Calculated properties

gamma-TiCu (001) surface, 5.8 Å thick film | WC (remark: doubtful: it includes the strain energy of another functional's geometry) | surface energy per unit area: 2.88 J/m2